At the r2SCAN with HSE06 band edges level, the point defect Nb_Zr in K₂Zr(BO₃)₂ in #166 (in the growth regime where the defect forms most readily) shows an E_form (EF at midgap) of -0.18 eV. According to DFT (r2SCAN), the Zr-Pt-Zn compound Zr₂Pt₂Zn₁₅ in #166 has an electric field gradient Vzz at Pt of -3.91 ×10²¹ V/m² and a Pt-site field-gradient asymmetry parameter of 0.00. At the r2SCAN with HSE06 band edges level, the point defect Si_Ga in silver magnesium gallium fluoride (AgMgGaF₆) in #163 (in the growth regime where the defect forms most readily) shows an E_form at the VBM (q = +1) of -0.77 eV. According to r2SCAN+SOC, hole-type charge carriers in beta′-Mg₉Si₅ (remark: The undoped crystal's own electrons and holes change the coefficient by 10 μV/K or more up to 10¹⁹ per cm³ at 300 K, up to 10¹⁹ at 600 K and up to 10²⁰ at 900 K, and the second set's often at heavier doping and lower temperature too. Those values, of which some even have their sign reversed, hang on the gap, and on giving electrons and holes the same relaxation time. r2SCAN usually makes a gap too narrow. HSE06 gives these bands a gap of 0.17 eV) has a Seebeck coefficient α for a doping density of 1e+18/cm³ at 300 K of 7 μV/K.